Q: What does rev-vdW-DF2 give for HCl/CoSi(100) with mixed Co/Si termination?
A: The shortest bond from adsorbate Cl to surface Co is 2.37 Å and the Cl-H bond length within the adsorbate is 1.30 Å.

Task: estimate the vdW-DF2 result for MoCl5 adsorbed on Co(0001), with a full layer of H in fcc hollows (coverage 1.19 per nm², intact) (remark: partly dissociated, with a bond stretched by over 18%).
Answer: shortest bond from adsorbate Cl to surface Co 2.61 Å